Calculated properties

compound, symmetry, case, theory, remark, result
HfO2, No. 29, Fe interstitial defect (Fe_i), r²SCAN with HSE06 band edges, a lower state may be missing; such peaks were too low in GaN, luminescence band maximum for radiative capture of an electron by the defect with charge +3 3.01 eV
platinum cluster (n = 6) on a bare RuAl(110) substrate, -, unreacted with the surface, DFT (PBEsol), "the same calculation in r2SCAN+rVV10 missed its lab check; a larger cell may hold a lower, longer shape", energy of the heaped or upright form relative to the flat-lying form 1.06 eV
pristine MgO(100), -, "one impact of a neutral 25 eV H atom, normal incidence, on a line 1.09 Å from O and 1.11 Å from Mg, both at the top, slab at 0 K, depth measured down from the highest host atom, negative above it", r²SCAN molecular dynamics, "one trajectory, not a mean", potential energy change at 5.8 fs 2.46 eV; potential energy change at 6.7 fs 5.62 eV; potential energy change at 13.2 fs 2.68 eV; potential energy change at 18.4 fs 16.90 eV; potential energy change at 20.2 fs 4.19 eV; potential energy change at 27.8 fs 5.22 eV
"m-ZrO2 (001) slab in vacuum (P21/c, 6 cation layers)", -, "2×1 cell with bare faces: 1 Al substituted for Zr, 1 H_i, 54 Å² cell, dopant layer = 2nd cation layer from the surface", r²SCAN on r²SCAN+rVV10 geometries, the same calculation in r2SCAN+rVV10 missed its lab check, "Al segregation energy ΔE_seg (mid-film reference, negative when energetically preferred) -0.835 eV per Al"
rutile SnO2, P42/mnm, "Bi on Sn's site, charge 0, spin 1/2, about D2h symmetry, nucleus: Sn with 6 O at 2.04 to 2.07 Å, 3.76 Å from the atom with the most spin, mean of 4 alike", DD-PBE0 on HSE06 geometries, the isotropic part lacks core polarization, Fermi contact term of the ¹¹⁹Sn hyperfine interaction -119 MHz; anisotropic part (A∥ − a)/2 of the ¹¹⁹Sn hyperfine interaction -2.82 MHz
defect complex of an oxygen vacancy and an added fluorine atom near the a-La2O3/a-SiO2 heterointerface, -, 0.3 angstroms inside the SiO2 (amorphous) from interface 1, r2SCAN meta-GGA, one site in one model; a metastable level in HSE06; includes a wider rearrangement of the stack; its depth differs with its charge; the same calculation in HSE06 missed its lab check, (0/-1) charge transition level above the a-La2O3 VBM 2.19 eV
Mg at the coherent interface of Rh(111) with Ru(0001), -, "one solute atom per 0.75 nm², matched at 1:1 surface cells, rotated by 0°, Ru strained by -0.6% and -0.6%", r2SCAN meta-GGA, "not checked against measurements; an idealized interface, with no sites tried inside the Ru; the host has moments that may be an artifact; the conductor would break within itself first", surface segregation energy of the solute at the Ru fracture surface relative to a substitutional site in bulk Rh (negative = favorable) 0.11 eV
film of SiO2 on (001) Si0.5Ge0.5 fully strained to Si, -, Si atom (bonded to 3 O at 1.63 to 1.66 Å and 1 Si at 2.56 Å; 1.4 Å from the defect's centre; 3.2 Å into the amorphous SiO2 from the interface) at an O vacancy (charge 0; 2.2 Å into the amorphous SiO2 from the interface) in a stack, HSE06 ΔSCF, atoms' shifts narrowly missed their lab check; one small model of the interface; the alloy is an ordered stand-in; the frozen core made Si's shifts 12% too large in test molecules, Si 2p core-level shift (CLS) referenced to the same atom in the defect-free cell -0.76 eV
"bare θ-TaN(0001), ending in Ta", -, "surface Ta atom (bonded to 3 N, and to Si and Cl of the adsorbate; level with the adsorbate-free surface's top heavy atom) beside reacted SiMe3Cl (split into C2H6Si (on Ta), CH3 (on Ta) and Cl (on Ta)), adsorbed at an areal density of 1.12/nm²", r²SCAN ΔSCF on r²SCAN+rVV10 geometries, "its lab check passed, but had no case like this; the surface is metastable, as it has a lower form; other products may be lower", tantalum 4f7/2 core-electron binding energy shift (ΔCEBE) from the same level in the substrate -0.86 eV; Ta 4f7/2 initial-state shift vs. the substrate line -0.45 eV; relaxation contribution to the Ta 4f7/2 chemical shift with respect to the substrate peak -0.41 eV
O_i close to the Si(001)–Al2O3 boundary, -, "5.2 Å into the amorphous Al2O3 from interface 2, the lower (001) face of Si against Al2O3, bonded to 2 Al + 1 O at charge 0, bonded to 3 Al at charge -2", HSE06 hybrid DFT, one site in one model; one charge is only metastable; its depth differs with its charge; this method missed its lab check, "0/-2 CTL with respect to the VBM of Si -0.92 eV; (0/-2) charge transition level below the CBM of Si 2.05 eV; (0/-2) charge transition level above the a-Al2O3 VBM 2.08 eV; thermodynamic transition level (0/-2), energy below the conduction band minimum of amorphous Al2O3 3.35 eV"
a-In-Zn-O (cation ratio In:Zn = 2:1), -, "O atom (bonded to 2 In and 2 Zn; 3.21 Å from the defect) at an O vacancy holding one H (charge -1; as H on metal; the missing O was bonded to 3 In; nearest metals In at 1.9 Å, In at 2.0 Å, In at 2.7 Å, Zn at 3.0 Å and Zn at 3.1 Å)", r2SCAN meta-GGA, "not checked against measurements; a learned potential made the glass; it may ionize in a larger cell; metals trap two of the electrons, and in HSE06 such forms are almost never as stable as charge +1; without the cell's charged background, about 0.2 eV higher per unit of positive charge; with the core hole its sign may differ", "initial-state chemical shift of the O 1s binding energy from its mean in the defect-free film -0.11 eV; ΔEB(O 1s, initial state) with respect to the same site in the defect-free cell -0.19 eV"
Ge(111) with a monolayer of H (one on each outermost Ge atom), -, "etch step (*Ge)2GeF2 → the surface without it + GeF2(g) (GeF2 leaving; once the site has reacted with 1 HF), A_cell = 1.25 nm²", HSE06-D3(BJ)//r²SCAN+rVV10, "its k-points omit Γ, so the gap may be too wide", "calculated Eg of the thin slab before reaction, surface states included 1.89 eV; vacuum-referenced highest occupied eigenvalue of the slab prior to the step -5.39 eV; lowest unoccupied level of the slab relative to the vacuum level before reaction -3.50 eV; calculated electronic band gap of the thin slab model at the end of the step, including surface states, with any evolved gas removed 0.59 eV; highest occupied eigenvalue of the reacted slab, referenced to the vacuum level, with no gas-phase products present -4.90 eV; lowest unoccupied orbital energy ε_LUMO of the slab relative to E_vac (post-step, any volatile product removed) -4.30 eV"
hydroxyl-terminated α-Al2O3(0001) (15.3 μ-OH/nm²), -, "band of the bend of CH bonded to two C and Ru (mixed with the C-C stretch of CH2 bonded to two C; the 7th highest in wavenumber of 7 such; 3 modes per cell) at the reacting site after the step Ru(chd)(CO)3 → Ru(chd)(CO)2* + CO (chd = 1,3-cyclohexadiene), 1.4 nm² per periodic cell", rev-vdW-DF2, such values missed their lab check in r2SCAN+rVV10; the product may have lower forms, intensity-weighted band centre (harmonic) 840 cm⁻¹
protolytic elimination of CH3CHCH2 from Ni(CH2CHCH2)2 + CH3CH2OH to form Ni(CH2CHCH2)(CH3CH2O) in the gas phase, -, -, transition-state theory with Eckart tunneling on PW6B95-D3(BJ)//ωB97X-D3(BJ), the same calculation in ωB97M-V missed its lab check on rates, common logarithm of the high-pressure limiting rate coefficient in cm³ molecule⁻¹ s⁻¹ at 100 °C -22.1; common logarithm of the high-pressure limiting rate coefficient in cm³ molecule⁻¹ s⁻¹ at 200 °C -20.5; common logarithm of the high-pressure limiting rate coefficient in cm³ molecule⁻¹ s⁻¹ at 300 °C -19.5; common logarithm of the high-pressure limiting rate coefficient in cm³ molecule⁻¹ s⁻¹ at 400 °C -18.8
the reaction CH3CH2OH* → CH2CH2OH* + H* on Rh(111) precovered with 1.9 acac per nm², -, "1.57 nm² cell, acac: acetylacetonate", harmonic transition-state theory on rev-vdW-DF2, this method missed its lab check on clean surfaces' barriers; any barrier to entering the layer is left out, "log10 of the reactive sticking probability at 300 °C, assuming no blocking by the layer -3.0"
a-In–Ga–Zn–O with cation ratio In:Ga:Zn = 5:1:6, -, "O atom (bonded to 1 In and 3 Zn; 3.18 Å from the defect) at an O vacancy holding one H (charge +1; as H on metal; the missing O was bonded to 3 In and 1 Zn; nearest metals Zn at 2.0 Å, In at 2.3 Å, In at 2.4 Å, In at 2.8 Å and In at 2.8 Å)", HSE06 on r²SCAN geometries, such values missed their lab check; a learned potential made the glass, ¹⁷O quadrupolar coupling constant C_Q -2.99 MHz
"NiSi (MnP-type), (101) twin boundary, Co on Ni site", -, "most energetically favourable site, 1 impurity atom per 1.01 nm²", r2SCAN meta-GGA, -, distance from the Co solute to the nearest Si atom 2.22 Å; distance from the Co solute to the nearest Ni atom 2.61 Å; Q_Bader(Co solute) -0.70 e; cobalt solute atomic volume from Voronoi analysis 11.3 Å³
hexagonal La2O3(0001) with no adsorbates, -, "etch step SOCl2(g) → Cl (on 2 La) + SOCl (on 1 La and 1 O), with the surface's La-O formed (SOCl2 breaking its S-Cl bond), A_cell = 1.20 nm²", rev-vdW-DF2//r²SCAN+rVV10, not checked against measurements; a barrierless path may exist; the path starts from an adduct; the saddle covers only a later part of the step, barrier height ΔE‡ above the adsorbed pre-reaction complex 0.09 eV; relative TS energy (separated reactants = 0) -0.76 eV
4H-SiC, -, "Pd substitutional on Si (Pd_Si), 4H polytype, charge +1, spin 1/2, on the hexagonal site of Si, about C3v symmetry, nucleus: C with 4 Si at 1.88 to 1.89 Å, 6.36 Å from the atom with the most spin, mean of 3 alike", HSE06 hybrid DFT, -, smallest-magnitude principal value of the ¹³C hyperfine tensor 6.49 MHz; intermediate-magnitude principal value of the ¹³C hyperfine tensor 6.55 MHz; A(¹³C) principal value (largest in magnitude) 10.4 MHz; core spin-polarisation contribution to the ¹³C Fermi contact term -1.20 MHz
PtSe2 monolayer on a polar CuGaP2Se6 monolayer, -, "cells: √3×√3 on 1×1, rotation: 30°, strained to fit: polar layer, its dipole: toward PtSe2, its contact side: with Cu", HSE06 on r²SCAN+rVV10 geometries, not checked against measurements, "minus the ionization energy referenced to the upper vacuum level, at Γ of the folded supercell zone -6.104 eV; layer 1 character of the valence-band maximum (bottom layer = 1) 8 %; layer 2 character of the valence-band maximum (bottom layer = 1) 92 %; vacuum-aligned CBM (top-surface vacuum, supercell Γ) -4.274 eV; layer-projected weight of the conduction band minimum (CBM) on layer 1 from the bottom 89 %; layer-projected weight of the conduction band minimum (CBM) on layer 2 from the bottom 11 %"
reaction ZrCpCl3* + SiCl3* → ZrCpCl2* + SiCl4* on Si-terminated ZrSi2(021) (axes c < a < b), -, -, RPBE//rev-vdW-DF2, this method puts whole depositions too far uphill, "energy change of the surface reaction, each species adsorbed on its own 0.25 eV"
reaction Ni(CH3NC(CH3)NCH2)(Me-amd)* → Ni(Me-amd)* + CH3NC(CH3)NCH2* on Al-terminated Ni2Al3(10-11), -, "Me-amd: N,N'-dimethylacetamidinate", optB88-vdW//rev-vdW-DF2, this method puts whole depositions too far uphill, "energy change of the surface reaction, each species adsorbed on its own -0.68 eV"
reaction Al(N(CH3)2)2(CH3O)* → Al(N(CH3)2)(CH3O)* + N(CH3)2* on Al-terminated D023-ZrAl3(110), -, -, rev-vdW-DF2, this method puts whole depositions too far uphill, "energy change of the surface reaction, each species adsorbed on its own 0.02 eV"
amorphous-phase SrTiO3, -, "reaction Ti-O + H2 → Ti-H + H-O of one molecule with one Ti-O bond, at one 1.8 Å bond picked as typical, with the attacked Ti bonded to 4 O, and the leaving O to 1 Ti and 4 Sr at angles of 83°, 86°, 106° and 120° to the bond", PBE0-D3(BJ) on r²SCAN+rVV10 geometries, "barely checked against measurements; a learned potential made the glass; other bonds change too; probably about 0.2 eV too low, to judge by coupled cluster on molecules; the search is unsure in glasses with a metal; reducing the cations instead may be far more favourable; the attacked bond doesn't fully break", relative TS energy ΔETS (w.r.t. the gas-phase reactant and guest-free glass) 1.72 eV; ETS − E(lowest state of the molecule beside the bond) 1.89 eV